Relaxed structures from a DFT study of these cases:
- an In vacancy with added 3 H near the interface of amorphous HfO2 on amorphous In2O3
- an In vacancy near the interface of amorphous HfO2 on amorphous In2O3

They can include metastable forms and reference structures, such as a clean host or a free molecule. Learned potentials proposed many of the starting structures, and made any amorphous part.

A periodic cell (H3Hf40In51O158, charge +4), relaxed in HSE06:
252
Lattice="11 0 0 0 11 0 0 0 26.2338" pbc="T T T"
O 9.55 7.098 0.196
Hf 7.742 8.097 0.194
Hf 5.762 5.366 0.341
O 0.02 4.495 0.445
In 1.874 5.57 0.382
O 5.8 9.386 0.368
O 4.032 6.271 0.483
O 0.995 0.859 0.609
In 9.785 0.188 0.665
O 7.704 0.926 0.753
O 2.751 3.594 1.005
O 2.68 9.747 1.041
In 4.027 8.229 1.107
In 5.804 0.255 1.506
In 0.769 2.867 1.47
O 8.626 9.327 1.619
O 3.897 1.232 1.695
O 6.867 6.92 1.68
In 10.804 8.202 1.807
In 7.91 2.818 1.902
O 1.617 7.107 1.87
O 9.845 1.893 2.041
O 5.745 4.401 2.103
In 2.152 0.13 2.46
In 4.255 3.014 2.751
O 6.283 1.914 2.877
O 1.077 4.641 3.001
O 0.343 10.021 3.005
O 4.248 7.601 3.097
In 7.425 8.87 3.238
O 1.417 1.902 3.319
O 8.388 4.323 3.256
In 6.775 5.667 3.417
O 5.8 10.162 3.45
O 10.036 7.245 3.545
In 2.506 6.337 3.552
In 10.237 5.183 3.744
In 10.367 1.379 3.978
O 3.597 4.511 4.162
O 7.091 7.327 4.57
O 2.809 10.468 4.574
In 6.238 0.914 4.732
In 1.676 3.502 4.736
In 4.281 8.892 4.736
O 4.264 2.013 4.776
O 8.616 9.559 4.754
O 10.451 3.291 4.884
In 0.931 9.453 4.92
O 8.408 1.326 4.971
O 2.261 7.834 5.051
O 6.612 4.827 5.413
In 9.147 7.635 5.49
O 1.328 5.399 5.644
O 0.089 0.434 5.661
In 8.378 3.417 5.729
O 9.329 5.55 5.739
In 4.935 3.69 5.81
In 3.167 0.745 6.239
O 4.61 7.491 6.254
In 9.19 10.68 6.281
O 5.167 10.768 6.253
O 6.509 2.336 6.459
O 10.636 8.889 6.466
O 1.975 2.501 6.575
In 6.399 6.589 6.632
In 2.811 6.436 6.72
In 10.839 5.033 7.092
O 7.877 7.915 7.202
O 4.219 4.848 7.32
O 9.698 3.265 7.537
In 0.3 1.589 7.577
O 1.751 10.83 7.829
In 5.905 0.828 7.912
O 9.546 0.48 8.1
O 3.969 1.613 8.228
O 1.644 4.944 8.285
O 2.176 7.699 8.257
O 7.517 5.347 8.449
O 10.584 6.738 8.354
In 0.568 9.048 8.368
In 3.042 3.484 8.521
In 8.695 7.263 8.942
O 5.484 7.335 8.996
H 6.149 8.043 9.047
In 8.545 3.515 9.341
O 6.95 9.891 9.306
O 6.96 1.734 9.399
O 1.344 2.178 9.429
In 3.67 8.345 9.435
O 4.738 10.209 9.358
O 9.893 9.151 9.625
In 2.709 0.533 9.705
In 6.014 5.38 9.831
In 0.807 5.884 9.875
In 8.602 0.191 9.957
O 4.365 4.129 10.161
O 10.198 4.552 10.182
O 5.869 10.047 10.203
O 2.091 9.622 10.332
O 9.368 1.998 10.746
O 8.121 7.295 10.923
In 5.521 2.382 11.022
O 7.138 3.939 10.989
In 0.247 2.946 11.106
O 3.323 7.173 11.141
O 3.653 1.476 11.313
O 1.603 4.673 11.543
O 0.441 7.152 11.469
H 5.019 6.992 11.558
In 9.761 8.453 11.631
O 5.606 6.228 11.736
O 8.877 10.37 11.939
In 3.575 5.21 11.99
In 1.981 8.499 12.096
H 5.681 8.984 12.153
O 6.782 1.334 12.277
In 8.233 2.893 12.491
O 0.851 1.625 12.736
In 7.341 6.901 12.821
O 10.133 3.788 12.934
In 10.95 5.628 12.906
O 4.512 3.602 13.03
O 6.132 8.827 12.992
In 2.91 2.244 13.139
O 0.25 9.2 13.165
In 7.247 10.631 13.306
In 10.33 0.032 13.399
O 9.358 7.134 13.373
O 3.296 9.035 13.576
O 9.167 1.653 14.004
O 3.821 6.032 14.055
O 7.151 3.61 14.244
O 1.598 3.879 14.188
O 6.373 6.311 14.53
O 3.622 0.982 14.601
Hf 0.072 2.671 14.62
O 8.84 9.594 14.604
O 0.65 6.447 14.666
Hf 5.339 4.386 14.816
Hf 4.517 8.015 14.85
In 2.239 10.425 14.825
O 0.485 0.573 15.121
Hf 10.37 8.116 15.129
O 6.85 0.468 15.168
Hf 2.316 5.489 15.456
O 1.186 8.834 15.643
Hf 7.91 2.299 15.67
O 9.649 3.68 15.677
O 6.26 8.582 15.707
O 3.571 3.911 15.88
O 3.834 9.734 16.117
Hf 4.892 0.66 16.239
O 9.103 6.581 16.17
O 5.868 2.648 16.293
O 3.323 7.179 16.267
Hf 7.118 6.934 16.507
Hf 8.061 10.142 16.511
O 9.128 0.888 16.59
O 0.875 2.498 16.577
O 5.719 5.391 16.665
O 9.96 9.283 16.866
Hf 9.348 4.803 17.296
O 1.696 5.085 17.316
Hf 0.076 0.851 17.42
Hf 2.241 8.567 17.372
O 8.019 3.292 17.513
O 6.242 10.788 17.49
O 3.61 1.205 17.623
Hf 2.541 3.169 17.656
O 7.732 8.434 17.743
O 1.44 10.425 17.855
Hf 6.211 4.035 18.013
O 0.634 7.504 18.056
O 7.615 5.684 18.236
O 4.368 3.491 18.537
O 10.58 4.499 18.759
O 8.491 10.397 18.803
O 1.472 1.72 18.927
Hf 9.951 8.652 18.86
O 10.058 1.607 19.046
O 3.135 9.105 19.146
Hf 6.56 9.713 19.138
Hf 1.179 5.865 19.33
O 5.8 7.883 19.331
Hf 2.891 0.189 19.39
O 3.095 6.364 19.484
O 2.108 3.941 19.607
O 8.978 7.285 19.892
O 4.936 10.726 19.926
Hf 0.208 2.973 20.137
O 6.102 4.495 20.073
Hf 7.103 6.441 20.233
O 10.502 9.969 20.252
Hf 8.933 0.625 20.444
Hf 4.082 3.678 20.52
O 0.419 7.484 20.544
Hf 3.991 7.729 20.456
O 7.192 1.817 20.611
O 3.656 1.715 20.774
O 0.262 4.938 21.146
O 7.186 10.265 21.059
O 8.416 5.153 21.236
O 1.912 10.787 21.209
O 9.579 2.494 21.358
Hf 5.612 0.793 21.54
O 5.432 6.717 21.457
Hf 0.829 9.123 21.709
Hf 7.429 3.522 21.829
Hf 9.873 6.549 21.814
O 1.084 2.496 21.983
O 3.181 4.727 21.954
O 7.767 7.586 22.017
O 2.743 8.126 21.979
O 5.358 2.871 22.134
O 9.313 0.139 22.394
O 9.995 8.532 22.605
Hf 2.471 1.103 22.824
O 4.254 10.958 22.76
Hf 8.046 9.561 22.89
Hf 1.302 4.461 22.971
O 6.422 4.837 23.142
O 0.705 6.507 23.086
Hf 10.211 1.808 23.311
Hf 6.373 6.858 23.352
O 6.77 0.353 23.543
O 8.186 2.793 23.514
Hf 4.416 4.407 23.606
O 6.145 8.884 23.646
O 3.017 2.829 23.81
O 1.143 9.078 23.796
O 0.817 0.641 23.858
O 9.309 6.258 23.871
O 4.469 6.468 23.863
Hf 2.577 7.341 23.935
O 10.755 3.681 23.993
O 2.478 5.22 24.479
Hf 10.476 7.874 24.643
Hf 5.004 10.319 24.561
O 8.59 8.997 24.782
O 3.144 0.469 24.879
O 3.491 8.908 24.963
O 9.335 1.144 25.062
Hf 7.406 1.756 25.059
In 9.465 4.787 25.351
O 6.835 6.587 25.356
O 5.055 3.837 25.462
O 1.254 7.3 25.528
Hf 1.696 10.199 25.505
O 5.501 1.063 25.667
In 3.625 2.229 25.899
O 7.816 3.701 26.183
O 10.856 9.479 26.23

A periodic cell (H3Hf40In51O158, charge +4, net moment 2 μB), relaxed in HSE06:
252
Lattice="11 0 0 0 11 0 0 0 26.2338" pbc="T T T"
O 9.549 7.193 0.202
Hf 7.737 8.172 0.21
O 5.833 9.439 0.318
O 10.952 4.604 0.44
Hf 5.725 5.407 0.384
In 1.798 5.673 0.361
In 9.854 0.297 0.629
O 1.058 0.928 0.588
O 4.014 6.336 0.584
O 7.761 0.964 0.744
O 2.653 3.73 0.85
O 2.723 9.832 1.029
In 4.088 8.336 1.076
In 0.795 2.996 1.448
In 5.864 0.309 1.494
O 3.977 1.376 1.745
O 8.608 9.32 1.705
O 6.894 6.984 1.782
In 10.698 8.306 1.828
In 7.986 2.85 1.934
O 1.5 7.225 1.879
O 9.927 1.991 1.964
O 5.844 4.362 2.11
In 2.204 0.208 2.435
O 6.418 1.869 2.962
In 4.484 2.967 3.026
O 1.108 4.793 2.984
O 0.229 10.201 2.977
O 4.26 7.687 3.075
O 1.542 2.006 3.274
O 8.56 4.389 3.281
In 7.385 8.702 3.275
O 5.818 10.095 3.286
In 6.858 5.555 3.446
In 2.624 6.355 3.385
O 9.904 7.478 3.708
In 10.544 1.387 3.861
In 10.387 5.423 3.9
O 3.599 4.545 4.109
O 2.699 10.462 4.455
In 6.437 0.567 4.696
In 1.767 3.602 4.719
O 7.022 7.146 4.685
O 8.583 1.42 4.754
O 10.617 3.332 4.761
In 4.194 8.851 4.789
In 0.817 9.428 4.843
O 4.497 1.932 4.928
O 2.172 7.833 4.947
O 7.962 9.677 5.11
O 6.715 4.385 5.444
In 8.652 3.454 5.488
O 0.121 0.437 5.606
O 1.166 5.4 5.712
In 8.907 7.686 5.71
O 9.373 5.6 5.857
In 3.131 0.698 6.12
O 4.918 10.388 6.097
O 4.502 7.222 6.199
In 9.149 10.904 6.209
In 5.418 3.011 6.431
O 10.45 8.96 6.415
O 6.811 1.426 6.62
O 2.054 2.539 6.552
In 6.227 6.171 6.597
In 2.615 6.542 6.641
In 10.855 5.014 7.308
O 9.767 3.139 7.398
O 7.559 7.63 7.397
In 0.405 1.582 7.512
O 4.925 4.601 7.631
O 1.754 10.849 7.731
In 5.718 0.139 7.912
O 4.238 1.719 7.948
O 9.783 0.353 8.106
O 2.061 7.841 8.146
O 1.977 5.103 8.244
O 10.637 6.821 8.442
In 0.41 9.129 8.351
In 3.085 3.407 8.544
O 7.674 5.15 8.528
H 6.005 7.575 8.608
In 8.677 7.012 9.018
O 5.325 7.077 9.089
O 4.401 10.144 9.166
In 8.759 3.473 9.258
O 1.495 2.133 9.401
In 3.603 8.308 9.353
O 6.916 0.853 9.455
In 2.71 0.344 9.616
In 5.892 5.009 9.604
O 6.955 9.213 9.625
O 10.553 4.461 9.694
O 9.742 9.133 9.675
In 1.098 6.02 9.902
In 8.835 0.123 9.957
O 4.299 3.838 10.27
O 1.811 9.569 10.31
O 6.342 9.254 10.64
O 9.467 1.998 10.668
O 7.116 3.544 10.682
In 5.618 1.956 10.761
O 3.054 7.031 10.946
O 8.186 7.121 11.017
In 0.358 2.994 11.058
O 3.76 1.175 11.231
H 5.422 6.872 11.171
O 1.646 4.669 11.535
O 0.359 7.091 11.538
O 5.659 6.041 11.604
In 9.725 8.408 11.7
In 3.623 5.211 11.994
O 8.834 10.343 11.983
In 1.907 8.474 12.074
O 6.727 1.284 12.361
In 8.178 2.849 12.422
H 5.321 8.949 12.479
O 0.983 1.782 12.748
O 10.052 3.846 12.712
In 3.06 2.087 12.947
In 7.34 6.75 12.863
In -0.001 5.611 13.038
O 4.395 3.626 13.144
O 5.989 8.766 13.149
O 0.211 9.216 13.202
In 7.168 10.559 13.344
O 9.321 7.15 13.472
O 3.263 9.02 13.516
In 10.214 10.984 13.529
O 9.186 1.722 13.958
O 3.812 6.099 14.069
O 7.119 3.644 14.163
O 1.336 4.19 14.242
O 3.643 0.964 14.555
Hf 0.079 2.719 14.58
O 6.366 6.297 14.574
O 8.784 9.636 14.637
O 0.653 6.623 14.725
Hf 5.29 4.389 14.846
In 2.224 10.441 14.769
Hf 4.501 8.052 14.876
O 0.489 0.618 15.085
O 6.837 0.507 15.179
Hf 10.351 8.153 15.182
Hf 2.287 5.58 15.491
Hf 7.89 2.363 15.615
O 9.619 3.74 15.613
O 1.161 8.941 15.685
O 6.225 8.594 15.781
O 3.489 3.955 15.88
O 3.818 9.783 16.084
Hf 4.865 0.694 16.232
O 5.837 2.715 16.245
O 9.093 6.631 16.219
O 3.297 7.247 16.307
O 0.859 2.539 16.539
O 9.117 0.96 16.552
Hf 7.096 6.971 16.559
Hf 8.037 10.22 16.554
O 5.673 5.434 16.704
O 9.954 9.396 16.893
Hf 9.34 4.831 17.275
O 1.655 5.144 17.339
Hf 0.059 0.898 17.413
Hf 2.213 8.637 17.393
O 7.992 3.336 17.463
O 6.203 10.83 17.498
O 3.586 1.258 17.604
Hf 2.512 3.23 17.652
O 7.754 8.485 17.775
O 1.422 10.491 17.898
Hf 6.198 4.081 18.029
O 0.6 7.572 18.056
O 7.61 5.711 18.256
O 4.349 3.533 18.534
O 10.554 4.546 18.757
O 8.446 10.489 18.795
O 1.452 1.794 18.912
Hf 9.92 8.71 18.867
O 10.043 1.663 19.032
O 3.141 9.176 19.151
Hf 6.532 9.77 19.156
Hf 1.151 5.928 19.335
O 5.787 7.93 19.325
Hf 2.874 0.257 19.397
O 3.065 6.437 19.476
O 2.09 4.007 19.614
O 8.956 7.341 19.909
O 4.925 10.802 19.931
Hf 0.192 3.035 20.131
O 6.07 4.564 20.079
Hf 7.085 6.501 20.254
O 10.457 10.035 20.256
Hf 8.915 0.693 20.441
Hf 4.059 3.743 20.521
O 0.394 7.56 20.545
Hf 3.976 7.785 20.457
O 7.174 1.889 20.607
O 3.635 1.783 20.783
O 0.245 5.01 21.14
O 7.173 10.328 21.064
O 1.887 10.861 21.203
O 9.565 2.557 21.346
O 8.397 5.213 21.25
Hf 5.601 0.865 21.547
O 5.423 6.802 21.482
Hf 0.805 9.202 21.708
Hf 7.408 3.587 21.841
Hf 9.851 6.62 21.824
O 3.178 4.822 21.943
O 1.069 2.566 21.977
O 7.756 7.649 22.029
O 2.719 8.193 21.966
O 5.341 2.938 22.137
O 9.299 0.212 22.394
O 9.976 8.608 22.617
O 4.239 0.02 22.753
Hf 2.475 1.188 22.827
Hf 8.034 9.63 22.893
Hf 1.293 4.537 22.963
O 0.665 6.58 23.096
O 6.406 4.907 23.151
Hf 10.217 1.88 23.292
Hf 6.379 6.922 23.387
O 6.755 0.43 23.535
O 8.184 2.871 23.518
Hf 4.393 4.489 23.613
O 6.141 8.952 23.642
O 3.001 2.918 23.793
O 1.137 9.158 23.784
O 0.823 0.715 23.857
O 9.259 6.338 23.885
O 4.471 6.552 23.896
Hf 2.573 7.426 23.92
O 10.745 3.757 23.976
O 2.467 5.322 24.451
Hf 10.465 7.95 24.648
Hf 5.012 10.404 24.554
O 8.567 9.069 24.797
O 3.164 0.56 24.885
O 9.352 1.223 25.038
O 3.496 8.986 24.955
Hf 7.423 1.829 25.073
In 9.43 4.833 25.328
O 6.804 6.638 25.422
O 5.045 3.922 25.469
O 1.261 7.405 25.512
Hf 1.71 10.277 25.497
O 5.522 1.13 25.687
In 3.624 2.31 25.951
O 7.819 3.723 26.199
O 10.854 9.566 26.218

A periodic cell (H3Hf40In51O158, charge +3, net moment 1 μB), relaxed in HSE06:
252
Lattice="11 0 0 0 11 0 0 0 26.2338" pbc="T T T"
O 10.878 9.504 0.037
Hf 5.427 5.58 0.254
O 9.502 7.211 0.333
Hf 7.697 8.162 0.256
O 5.804 9.494 0.265
O 10.957 4.542 0.401
O 1.064 0.853 0.55
In 9.834 0.244 0.615
O 3.747 6.533 0.565
O 7.743 0.843 0.722
In 1.7 5.715 0.732
O 2.696 3.692 0.977
O 2.763 9.72 1.129
In 5.734 0.376 1.375
In 0.758 2.884 1.355
In 4.28 8.348 1.445
O 3.787 1.307 1.584
O 6.393 7.252 1.652
O 8.605 9.334 1.747
O 9.91 1.973 1.878
In 10.652 8.387 1.946
In 7.953 2.852 1.985
O 5.531 4.671 2.022
O 1.418 7.317 2.151
In 2.122 0.188 2.456
O 6.115 2.071 2.605
In 4.199 3.117 2.649
O 0.984 4.818 2.874
O 8.272 4.701 2.993
O 0.176 10.242 3.09
O 5.618 10.244 3.236
O 1.349 1.992 3.265
In 6.557 5.918 3.347
O 4.152 7.624 3.435
In 7.41 9.185 3.396
In 10.13 5.387 3.592
In 2.326 6.517 3.816
O 9.993 7.488 3.796
In 10.301 1.46 3.899
O 8.263 1.986 4.068
O 3.471 4.529 4.137
In 6.331 0.989 4.523
O 7.125 7.527 4.517
O 2.625 10.601 4.522
O 4.341 2.006 4.619
In 1.565 3.644 4.606
O 10.426 3.472 4.784
In 4.152 9.096 4.909
In 0.743 9.627 5.036
O 7.805 10.422 5.014
O 6.369 4.962 5.292
In 8.273 3.59 5.431
O 2.193 8.1 5.363
O 9.148 5.515 5.64
O 1.273 5.619 5.551
O 10.686 0.521 5.697
In 8.928 7.554 5.684
In 4.74 3.721 5.761
In 3.172 0.92 6.118
O 6.687 2.4 6.185
O 5.02 10.695 6.196
O 1.821 2.612 6.414
O 10.313 8.953 6.487
O 4.613 7.933 6.725
In 8.973 10.636 6.668
In 10.721 4.957 6.911
In 6.03 6.335 6.869
In 2.577 6.738 6.995
O 4.158 5.241 7.17
O 7.458 7.891 7.202
O 4.198 2.39 7.441
In 0.314 1.659 7.504
O 9.622 3.175 7.471
O 1.876 10.958 7.628
In 5.705 9.421 7.833
In 6.001 1.429 7.852
O 1.48 5.046 8.136
O 7.406 10.84 8.115
O 9.985 6.458 8.218
O 10.133 0.19 8.383
In 2.911 3.65 8.473
In 0.401 9.359 8.548
O 7.162 5.312 8.561
O 1.685 7.709 8.61
O 4.72 0.09 9.066
In 8.226 7.265 9.067
O 1.463 2.232 9.348
In 8.663 3.604 9.34
O 6.055 8.191 9.465
In 2.654 0.437 9.603
O 6.599 2.506 9.561
In 0.527 6.107 9.642
O 9.579 8.942 9.644
H 2.994 7.388 10.031
In 8.72 10.932 9.984
O 3.987 4.242 10.123
In 5.962 4.554 10.073
O 10.315 4.473 10.163
H 6.184 8.755 10.241
O 1.382 10.027 10.397
O 9.294 1.93 10.639
In 5.489 1.078 10.838
H 5.448 6.944 11.044
O 3.237 7.329 10.972
In 0.344 2.914 11.09
O 8.044 7.306 11.117
O 6.794 10.433 11.065
O 3.543 1.288 11.353
O 7.623 4.343 11.379
O 0.413 7.151 11.415
O 5.557 6.12 11.545
O 1.582 4.681 11.577
In 9.704 8.317 11.767
In 1.896 8.662 11.843
In 3.524 5.361 11.906
O 9.152 10.338 12.026
O 6.761 1.255 12.464
In 8.353 2.722 12.461
In 7.531 6.077 12.646
O 0.922 1.594 12.747
O 10.223 3.703 12.941
In 0.113 5.558 12.889
In 2.991 2.302 13.111
O 4.471 3.763 13.09
In 7.38 10.362 13.245
O 0.288 9.039 13.27
O 9.436 6.878 13.411
O 3.199 9.158 13.392
In 10.523 10.961 13.412
O 6.179 8.576 13.705
O 3.57 6.272 13.885
O 9.282 1.541 14.02
O 7.234 3.325 14.221
O 1.668 3.838 14.21
O 6.495 5.923 14.424
O 3.711 0.994 14.571
Hf 0.136 2.64 14.608
Hf 4.29 8.032 14.622
O 8.923 9.434 14.631
Hf 5.464 4.118 14.821
O 0.677 6.312 14.775
In 2.293 10.442 14.801
O 6.979 0.299 15.124
Hf 10.453 7.978 15.116
O 0.579 0.55 15.167
O 6.335 8.464 15.158
Hf 2.396 5.435 15.462
Hf 8.017 2.119 15.681
O 9.683 3.547 15.708
O 1.252 8.82 15.688
O 3.639 3.842 15.884
O 3.903 9.669 16.027
Hf 4.967 0.604 16.207
O 9.104 6.383 16.153
O 5.937 2.517 16.27
Hf 7.143 6.714 16.317
O 3.414 7.121 16.264
Hf 8.164 10.013 16.501
O 9.26 0.73 16.625
O 0.957 2.489 16.592
O 5.765 5.232 16.636
O 9.886 8.894 16.931
Hf 9.377 4.69 17.319
Hf 0.196 0.835 17.439
O 1.827 5.039 17.357
O 7.185 8.375 17.382
Hf 2.353 8.507 17.373
O 8.062 3.157 17.538
O 6.348 10.829 17.47
O 3.625 1.08 17.571
Hf 2.629 3.115 17.648
Hf 6.287 3.943 18.041
O 1.404 10.299 17.963
O 0.818 7.421 18.11
O 7.638 5.608 18.201
O 4.459 3.345 18.552
O 10.66 4.442 18.756
O 8.556 10.121 18.776
O 1.544 1.659 18.937
O 10.114 1.522 19.034
Hf 10.207 8.578 18.977
Hf 6.56 9.649 19.08
O 3.26 9.024 19.157
Hf 2.955 0.116 19.415
Hf 1.288 5.784 19.351
O 5.856 7.849 19.501
O 2.184 3.867 19.609
O 3.199 6.272 19.596
O 8.999 7.281 19.799
O 5.002 10.727 19.886
Hf 0.263 2.914 20.134
O 6.155 4.463 20.078
Hf 7.148 6.401 20.256
Hf 8.972 0.519 20.411
O 10.561 9.964 20.365
Hf 4.139 3.616 20.529
O 7.247 1.766 20.577
O 0.445 7.489 20.577
Hf 4.05 7.656 20.584
O 3.68 1.659 20.793
O 7.231 10.205 21.009
O 0.336 4.911 21.137
O 8.486 5.114 21.247
O 2 10.679 21.219
O 9.624 2.427 21.317
Hf 5.682 0.739 21.541
O 5.479 6.618 21.58
Hf 7.493 3.461 21.814
Hf 0.886 9.086 21.836
O 3.242 4.678 21.949
Hf 9.915 6.524 21.864
O 1.133 2.448 21.962
O 7.838 7.528 22.006
O 5.421 2.816 22.116
O 2.765 8.014 22.096
O 9.297 0.105 22.369
O 10.016 8.502 22.675
O 4.289 10.902 22.72
Hf 2.53 1.056 22.805
Hf 8.045 9.532 22.886
Hf 1.352 4.43 22.981
O 6.501 4.757 23.176
O 0.652 6.439 23.153
Hf 10.263 1.737 23.259
Hf 6.537 6.767 23.438
O 6.795 0.279 23.482
O 8.248 2.734 23.484
Hf 4.465 4.383 23.603
O 6.161 8.801 23.614
O 0.849 0.523 23.747
O 3.041 2.8 23.797
O 9.224 6.241 23.922
O 1.149 8.973 23.903
O 10.796 3.61 23.963
O 4.635 6.388 24.13
Hf 2.618 7.269 24.095
O 2.541 5.202 24.42
Hf 5.033 10.277 24.539
Hf 10.447 7.85 24.744
O 8.552 8.983 24.81
O 3.159 0.438 24.857
O 3.509 8.915 24.943
O 9.396 1.075 24.991
Hf 7.468 1.726 25.078
In 9.428 4.644 25.264
O 4.981 3.888 25.505
O 6.912 6.546 25.474
O 5.511 1.117 25.556
O 1.217 7.237 25.618
Hf 1.786 10.132 25.567
In 3.574 2.255 25.865
O 7.916 3.501 26.14

A periodic cell (H3Hf40In51O158, charge +3, net moment 1 μB), relaxed in HSE06:
252
Lattice="11 0 0 0 11 0 0 0 26.2338" pbc="T T T"
O 10.889 9.51 0.037
Hf 5.345 5.54 0.184
O 9.506 7.237 0.347
Hf 7.717 8.215 0.292
O 5.811 9.509 0.259
O 10.956 4.551 0.401
O 1.087 0.86 0.539
In 9.816 0.235 0.62
O 3.741 6.573 0.611
O 7.733 0.865 0.718
In 1.671 5.75 0.797
O 2.707 3.72 0.968
O 2.788 9.733 1.137
In 0.769 2.884 1.329
In 5.739 0.395 1.376
In 4.324 8.381 1.489
O 3.794 1.331 1.584
O 8.635 9.416 1.761
O 9.919 1.977 1.856
O 6.517 7.492 1.88
In 7.97 2.872 1.973
O 5.54 4.745 1.993
In 10.625 8.43 1.982
O 1.384 7.367 2.189
In 2.137 0.203 2.461
O 6.124 2.111 2.589
In 4.221 3.145 2.64
O 8.295 4.737 2.933
O 0.999 4.864 2.874
O 0.185 10.279 3.108
O 1.355 2.017 3.245
O 5.607 10.259 3.23
In 6.601 5.92 3.359
In 7.351 9.085 3.381
O 4.139 7.647 3.464
In 10.129 5.407 3.598
In 2.323 6.556 3.835
O 9.883 7.5 3.784
In 10.311 1.464 3.878
O 8.279 2.01 4.055
O 3.494 4.528 4.131
In 6.362 0.987 4.501
O 2.622 10.634 4.527
O 4.379 2.001 4.618
In 1.582 3.659 4.592
O 7.054 7.497 4.676
O 10.441 3.491 4.761
In 4.141 9.125 4.933
O 7.79 10.39 4.978
In 0.738 9.67 5.063
O 6.415 4.904 5.285
O 2.172 8.137 5.37
In 8.314 3.565 5.486
O 1.307 5.631 5.549
O 10.658 0.542 5.696
O 9.165 5.522 5.66
In 8.908 7.56 5.732
In 4.757 3.716 5.757
In 3.185 0.936 6.122
O 6.748 2.331 6.205
O 4.996 10.678 6.247
O 1.826 2.623 6.402
O 10.263 8.978 6.477
O 4.591 7.928 6.723
In 8.922 10.657 6.652
In 6.048 6.356 6.796
In 10.773 4.969 6.909
In 2.615 6.773 7.007
O 4.211 5.251 7.158
O 4.219 2.403 7.428
O 7.409 7.885 7.354
In 0.316 1.658 7.494
O 9.654 3.191 7.458
O 1.853 10.98 7.621
In 5.996 1.394 7.855
In 5.631 9.385 7.919
O 1.545 5.062 8.126
O 7.369 10.777 8.14
O 10.063 6.463 8.203
O 10.091 0.207 8.367
In 2.938 3.645 8.475
O 1.617 7.757 8.521
In 0.367 9.383 8.531
O 7.238 5.264 8.57
O 4.688 0.121 9.082
In 8.337 7.166 9.078
O 1.467 2.243 9.341
In 8.707 3.619 9.339
In 2.633 0.442 9.612
O 6.61 2.471 9.565
In 0.653 6.143 9.642
O 9.574 8.94 9.646
O 5.507 8.223 9.65
In 5.99 4.513 10.049
In 8.694 10.932 9.978
O 4.02 4.18 10.139
O 10.363 4.514 10.144
H 5.881 8.806 10.328
H 3.839 7.593 10.405
O 1.357 10.037 10.398
O 9.309 1.939 10.631
In 5.471 1.095 10.852
H 5.585 6.912 10.966
O 3.136 7.218 10.965
In 0.355 2.933 11.083
O 7.969 7.359 11.083
O 6.769 10.433 11.071
O 3.523 1.266 11.378
O 7.657 4.343 11.367
O 0.395 7.158 11.412
O 5.585 6.098 11.507
O 1.605 4.686 11.584
In 9.682 8.322 11.755
In 1.887 8.649 11.808
In 3.562 5.328 11.914
O 9.137 10.341 12.02
O 6.763 1.255 12.464
In 8.357 2.717 12.456
In 7.531 6.075 12.623
O 0.913 1.596 12.737
O 10.227 3.704 12.936
In 0.109 5.559 12.868
In 2.984 2.29 13.124
O 4.487 3.729 13.084
In 7.37 10.358 13.244
O 0.279 9.042 13.264
O 9.42 6.876 13.375
O 3.183 9.115 13.383
In 10.534 10.971 13.377
O 6.168 8.569 13.706
O 3.631 6.213 13.921
O 9.281 1.535 14.014
O 7.23 3.319 14.218
O 1.671 3.821 14.211
O 6.521 5.914 14.418
O 3.702 0.97 14.572
Hf 0.13 2.633 14.604
Hf 4.284 8.014 14.627
O 8.905 9.412 14.632
O 0.684 6.315 14.748
Hf 5.462 4.124 14.815
In 2.283 10.416 14.788
O 6.974 0.293 15.124
Hf 10.448 7.98 15.107
O 0.577 0.541 15.155
O 6.322 8.454 15.159
Hf 2.391 5.422 15.462
Hf 8.011 2.114 15.675
O 9.68 3.542 15.706
O 1.239 8.81 15.695
O 3.635 3.83 15.884
O 3.893 9.656 16.028
O 9.115 6.378 16.147
Hf 4.962 0.597 16.204
O 5.933 2.514 16.266
Hf 7.15 6.708 16.309
O 3.394 7.113 16.267
Hf 8.159 10.005 16.499
O 9.255 0.722 16.621
O 0.95 2.478 16.591
O 5.762 5.237 16.631
O 9.884 8.89 16.933
Hf 9.376 4.684 17.318
Hf 0.19 0.823 17.432
O 1.819 5.029 17.357
O 7.18 8.364 17.385
Hf 2.348 8.5 17.379
O 8.057 3.153 17.534
O 6.339 10.813 17.467
O 3.622 1.071 17.572
Hf 2.625 3.102 17.641
Hf 6.285 3.946 18.034
O 1.404 10.291 17.965
O 0.815 7.414 18.125
O 7.641 5.603 18.198
O 4.457 3.342 18.542
O 10.654 4.435 18.761
O 8.548 10.112 18.777
O 1.539 1.645 18.936
O 10.109 1.51 19.029
Hf 10.199 8.569 18.981
Hf 6.553 9.633 19.078
O 3.253 9.004 19.172
Hf 2.95 0.101 19.412
Hf 1.287 5.773 19.357
O 5.847 7.833 19.518
O 2.179 3.852 19.602
O 3.202 6.253 19.614
O 8.988 7.277 19.808
O 4.998 10.717 19.879
Hf 0.259 2.902 20.129
O 6.148 4.464 20.076
Hf 7.138 6.396 20.276
Hf 8.964 0.51 20.406
O 10.554 9.955 20.368
Hf 4.132 3.605 20.514
O 7.239 1.757 20.571
O 0.436 7.481 20.597
Hf 4.049 7.635 20.609
O 3.677 1.647 20.79
O 7.222 10.194 21.008
O 0.341 4.908 21.139
O 1.999 10.664 21.218
O 9.616 2.422 21.31
O 8.484 5.106 21.254
Hf 5.675 0.728 21.534
O 5.483 6.616 21.63
Hf 7.495 3.448 21.808
Hf 0.877 9.083 21.846
O 3.235 4.666 21.933
Hf 9.9 6.526 21.872
O 1.123 2.439 21.96
O 7.838 7.521 22.014
O 5.416 2.817 22.11
O 2.749 7.98 22.116
O 9.287 0.1 22.364
O 10.01 8.501 22.689
O 4.286 10.885 22.713
Hf 2.526 1.044 22.8
Hf 8.038 9.528 22.89
Hf 1.339 4.421 22.981
O 6.517 4.742 23.197
O 0.575 6.408 23.202
Hf 10.256 1.724 23.256
O 6.787 0.265 23.475
O 8.244 2.713 23.471
Hf 6.601 6.741 23.497
Hf 4.464 4.373 23.567
O 6.172 8.775 23.635
O 0.841 0.502 23.728
O 3.027 2.795 23.789
O 9.119 6.255 23.945
O 1.153 8.953 23.914
O 10.784 3.6 23.965
Hf 2.625 7.269 24.121
O 4.68 6.348 24.204
O 2.556 5.207 24.384
Hf 5.039 10.268 24.536
O 3.155 0.426 24.843
Hf 10.443 7.851 24.761
O 8.558 9.003 24.822
O 3.519 8.906 24.948
O 9.391 1.068 24.991
Hf 7.459 1.725 25.075
In 9.427 4.644 25.264
O 5.504 1.109 25.547
O 4.963 3.844 25.473
O 6.869 6.582 25.595
O 1.223 7.23 25.632
Hf 1.794 10.122 25.583
In 3.55 2.239 25.859
O 7.91 3.502 26.121
